First-principles data

| Crystal | Symmetry | System | Method | Remark | Result |
|---|---|---|---|---|---|
| clean, dimerized Si0.5Ge0.5(100) with p(2x2) dimer buckling | - | C atom (bonded to 2 C and N) of intact adsorbed aniline, adsorption density 0.82 nm⁻² | r2SCAN+rVV10 | one random arrangement of the alloy | internuclear distance of the carbon-carbon bond 1.39 Å; carbon–nitrogen bond length 1.46 Å; perpendicular height above the outermost heavy atom of the adsorbate-free substrate 2.0 Å |
| monoclinic (P21/c) HfO2 with Gd on 6.25% of the cation sites and compensating vacancies on 1.56% of the O sites | - | clamped to the polar phase's (001) plane at -1% biaxial strain, in its own lowest orientation, one quasi-random Hf30Gd2O63 cell | LDA | not checked against measurements | relative energy (polar Pca2_1 film = 0) -20.4 meV per formula unit |
| HfF4(100) facet | - | ligand transfer F* + AlCl(CH3)2 → CH3* + AlFCl(CH3), which hands CH3 to a top Hf atom (originally bonded to 6 F; already with 2 CH3 in place of as many F), simulation cell with a 1.52 nm² cross-section parallel to the surface | ωB97M-V//r2SCAN+rVV10 | not checked against measurements; other bonds change too | reaction energy from the separated reactants to the adsorbed products, before desorption -0.70 eV |
| baddeleyite (ZrO2) | - | magnesium replacing zirconium next to nitrogen replacing oxygen, charge 0, spin 1/2, on the O site with 3 Zr at a mean 2.09 Å, about C1 symmetry, nucleus: Zr with 6 O at 2.05 to 2.31 Å and 1 N at 2.26 Å, 2.26 Å from the atom with the most spin | PBEsol on HSE06 geometries | the isotropic part lacks core polarization | Zr-91 spin-dipolar hyperfine constant A_dip (A∥ = A_iso + 2A_dip) 0.44 MHz |
| Zn2SnO4 (P4122) with Hf replacing 6.25% of the Zn atoms, i.e. 1.5×10²¹ Hf atoms per cm³ | - | periodic supercell, dopant charge state q = 0, site next to 6 O, undoped r2SCAN cell parameters, site point group 2, SOC not included | LAK on r2SCAN geometries | not checked against measurements; another form is close in energy, and other methods may prefer it | ratio of doped to pristine band group velocity at the Fermi level, with supercell folding corrected for 0.93; Bloch character of the unfolded band at the Fermi energy 96 %; site-projected band weight on Hf (Fermi surface) 1.8 %; band weight on replaced host atom (undoped, at FS) 0.9 % |
| non-crystalline HfO2 carrying 6.7 OH per nm² of surface | - | O atom (in C4H10O3P; bonded to H and P; donating an H bond to O) of reacted BuPO3H2 (split into C4H10O3P (on Hf) and H (on O)), adsorption density 0.42 nm⁻² | HSE06 ΔSCF on r2SCAN+rVV10 geometries | its lab check passed, but had no case like this; one small patch, and a learned potential made the glass; other products may be lower | O 1s core ionization energy (relative to the vacuum level of the surface with no adsorbate, calibrated using one experimental peak) 536.96 eV; binding energy offset of the oxygen 1s photoemission peak from the substrate's own peak 2.61 eV |
| ordered Hf0.5Zr0.5O2 | #7 | lanthanum replacing zirconium next to titanium replacing hafnium, chemically ordered alloy, most stable configuration at every charge state | DD-r2SCAN | the pair may not be bound; not checked against measurements | relaxation volume for q = -3, EF at the VBM 17.7 Å³; Ω_rel for q = -3 with EF at the conduction-band minimum 11.2 Å³ |
| rutile GeO2 | #136 | mercury replacing germanium, charge -1, spin 1/2, about D2h symmetry, nucleus: O with 2 Ge at 1.78 Å and 1 Hg at 2.15 Å, 2.15 Å from the atom with the most spin, mean of 2 alike | HSE06 | - | ¹⁷O principal hyperfine coupling constant (smallest in magnitude) 13.9 MHz; intermediate-magnitude principal value of the ¹⁷O hyperfine tensor 14.1 MHz; ¹⁷O principal hyperfine coupling constant (largest in magnitude) 15.4 MHz; core-polarization contribution to the ¹⁷O isotropic hyperfine coupling constant -0.64 MHz |
| reaction Al(CH3CH(CH2)CH3)(hfac)* → Al(CH3CH(CH2)CH3)* + hfac* on Al/Cu-terminated η2-CuAl(001) (axes b < c < a) | - | hfac: hexafluoroacetylacetonate | harmonic transition-state theory on optB88-vdW//rev-vdW-DF2 | the same calculation in rev-vdW-DF2 missed its lab check on barriers; a lower path, on which other bonds change too, may exist; further bonds break past the saddle | log10 of the forward rate coefficient in s⁻¹ at 200 °C -5.2; log10 of the forward rate coefficient in s⁻¹ at 300 °C -1.8; log10 of the forward rate coefficient in s⁻¹ at 400 °C 0.6; log10 of the reverse rate constant in s⁻¹ at 300 °C, per site at unit coverages 7.8 |
| amorphous indium zinc oxide with an atomic In:Zn ratio of 1:2 | - | O atom (bonded to 1 In and 3 Zn; 2.89 Å from the defect) at an O vacancy holding one H (charge +1; as H on metal; the missing O was bonded to 4 Zn; nearest metals Zn at 1.9 Å, Zn at 1.9 Å, Zn at 2.0 Å, Zn at 2.5 Å and Zn at 3.5 Å) | HSE06 on r2SCAN geometries | such values missed their lab check; a learned potential made the glass | nuclear quadrupole coupling constant C_Q of ¹⁷O 2.09 MHz |
| wurtzite GaN | P63mc | Be on Ga's site next to Be on Ga's site, charge -1, spin 1/2, about Cs symmetry, nucleus: Be with 4 N at 1.77 to 1.83 Å, part of the defect, 1.77 Å from the atom with the most spin | HSE06 | - | principal hyperfine value of Be-9, smallest in magnitude 1.96 MHz; ⁹Be hyperfine tensor principal value intermediate in absolute size 5.06 MHz; ⁹Be hyperfine tensor principal value of greatest absolute size 5.60 MHz |
| Si2CN4 | Aea2 | Ag on Si's site | r2SCAN with HSE06 band edges | - | zero-phonon line energy E_ZPL for capture of an electron by the defect with charge -1 3.32 eV; reorganisation energy λ for electron capture by a centre of charge -1 0.49 eV; ⟨ħω⟩ (e⁻ capture, initial q = -1) 105 meV; classical electron capture barrier ΔEb (initial charge -1) 4.14 eV; full width at half maximum of the emission band at 300 K for electron capture at charge -1 0.54 eV |
| non-crystalline SiCN hydrogenated to 21 at.% H (cell formula Si46N32C26H28) | - | reaction Si-H + H2 → Si-H + H2 of one molecule with one Si-H bond, averaged over 3 representative bonds | PBE0-D3(BJ) on r2SCAN+rVV10 geometries | the same calculation in r2SCAN+rVV10 missed its lab check on reaction energies; the glass is a bond-switching model; this glass's gap and easiest reactions may be those of defects; an exchange, so it measures only a rearrangement of the glass | reaction energy (relative to the gas-phase molecule and pristine glass, by-product in the gas phase, negative if exothermic) 0.00 eV |
| (101)-oriented α-cristobalite SiO2 with a single-silanol surface concentration of 4.9 × 10¹⁴ cm⁻² | - | surface O atom (bonded to Si, and to Zr of the adsorbate; 0.4 Å below the adsorbate-free surface's top heavy atom) beside the adsorbed product of the step O-Zr(NMe2)3* + O3 → O-Zr(NMe2)2(NMeCH2-OOOH)* (earlier: Zr(NMe2)4 binds at O-H and loses NMe2 as HNMe2), adsorption density 0.61 nm⁻² | r2SCAN ΔSCF on r2SCAN+rVV10 geometries | its lab check passed, but had no case like this; the product may have lower forms | O 1s core ionization energy (relative to the vacuum level of the surface with no adsorbate, calibrated using one experimental peak) 536.35 eV; binding energy offset of the oxygen 1s photoemission peak from the substrate's own peak -1.62 eV; O 1s initial-state shift vs. the substrate line -0.87 eV; final-state term of ΔEB(O 1s) relative to the substrate peak -0.75 eV |
| OH-terminated 4H-SiC(0001), one OH per outermost Si atom | - | ordered monolayer of the silanetriol C6H3F5O3Si (O-H* + R-Si(OH)3 → O-Si(OH)2R* + H2O, R = pentafluorophenyl), 4.07 × 10¹⁴ molecules/cm², 2 per cell | rev-vdW-DF2 | this kind of calculation missed its lab check; on the hexagonally stacked one of this polytype's two terraces; the silanes aren't cross-linked | ML thickness (top atom of uncoated substrate to top atom of film, leaving out H) 7.3 Å |
| amorphous gallium zinc oxide with an atomic Ga:Zn ratio of 5:1 | - | O atom (bonded to 3 Ga; 3.18 Å from the defect) at interstitial H (charge -1; as a hydroxyl; nearest metals Ga at 2.4 Å, Ga at 2.5 Å, Ga at 2.8 Å, Ga at 3.0 Å and Ga at 3.2 Å) | HSE06 on r2SCAN geometries | such values missed their lab check; a learned potential made the glass; metals trap two of the electrons; includes a lasting rearrangement of the glass | nuclear quadrupole coupling constant C_Q of ¹⁷O 5.63 MHz |
| gaseous Ir(CH3C(O)CHC(CH2)O)(acac)2 | - | acac: acetylacetonate | ωB97X-D3(BJ) | - | permanent dipole moment 0.29 D |
| SiHCl3 adsorbed on Si-terminated tetragonal WSi2(112) precovered with 4.0 N(CH3)2 per nm² | - | 1.24 nm² cell | rev-vdW-DF2 | this method missed its lab check on clean surfaces | surface binding energy of the adsorbate, Eb (negative if bound) -0.36 eV; change in adsorption energy relative to the clean surface (positive = weaker binding) 0.03 eV |
| reaction Ir(C2H4)2(acac)* → Ir(CH3C(O)CC(CH3)O)(C2H4)2* + H* on Ir(111) precovered with 11.2 Al per nm² | - | 1.61 nm² cell, acac: acetylacetonate | optB88-vdW//rev-vdW-DF2 | the same calculation in rev-vdW-DF2 missed its lab check on clean surfaces' barriers; the barrier may be too high, as the path starts above the reactants' lowest state; the surface itself rearranges; the search may have missed a lower arrangement of the layer; the clean surface's value is doubtful; it binds differently on the clean surface | coverage-induced shift of the transition-state energy from its clean-surface value, both relative to the gas phase -0.21 eV |
| amorphous phase of InGaZnO4 (3 K/ps quench) | - | In atom (bonded to 6 O; to 7 O without the defect; 3.25 Å from the defect) at an O vacancy (charge +2; the missing O was bonded to 2 In and 1 Ga; nearest metals Ga at 2.3 Å, In at 2.5 Å, Zn at 2.6 Å, In at 2.9 Å and Zn at 3.2 Å) | r2SCAN | not checked against measurements; a learned potential made the glass; includes a lasting rearrangement of the glass; without the cell's charged background, about 0.2 eV higher per unit of positive charge; with the core hole its sign may differ | initial-state chemical shift of the In 1s binding energy from its mean in the defect-free film 0.41 eV; In 1s BE shift (initial state only, same atom, defective minus pristine) -0.07 eV |
| the reaction Ni(EtCp)2* → Ni(EtCp)* + (EtCp)* on Ni/Si-terminated NiSi(111) precovered with 3.9 I per nm² | - | 1.54 nm² cell | RPBE//rev-vdW-DF2 | the barrier may be too high, as the path starts above the reactants' lowest state; the clean surface's value is doubtful | coverage-induced shift of the transition-state energy from its clean-surface value, both relative to the gas phase 1.50 eV |
| In-Ga-Zn oxide (amorphous, 1:2:1 metal atomic ratio) | - | O atom (bonded to 2 In, 1 Ga and 1 Zn at 1.84 to 2.59 Å), defect-free quenched configuration #7 | LAK on r2SCAN geometries | such values missed their lab check; a learned potential made the glass | nuclear quadrupole coupling constant C_Q of ¹⁷O 3.45 MHz |
| In-Ga-Zn oxide (amorphous, 1:1:4 metal atomic ratio) | - | Ga atom (with a share of the trapped electrons; neighbours O at 1.89, 1.92 and 1.92 Å; nearest metal Zn at 2.57 Å; 1.57 Å from the defect) at an O vacancy (charge 0; the missing O was bonded to 1 In, 1 Ga and 2 Zn; nearest metals Ga at 1.6 Å, Zn at 1.7 Å, In at 2.1 Å, Zn at 2.6 Å and Ga at 3.3 Å) | LAK on r2SCAN geometries | such values missed their lab check; a learned potential made the glass | gallium-71 quadrupolar coupling C_Q -13.7 MHz; EFG asymmetry parameter η 0.21 |
| ZrO2 (polar orthorhombic Pca2₁) doped with Sr on 6.25% of the cation sublattice and charge-balanced by vacancies on 3.12% of O sites | - | in-plane cell vectors of the polar phase's (111) plane scaled by +2% biaxial strain, own orientation of lowest energy, one special quasi-random Zr30Sr2O62 cell | HSE06 on r2SCAN+rVV10 geometries | not checked against measurements; the best-oriented polar phase is strongly distorted | calculated E_gap (counting any defect levels) 5.30 eV |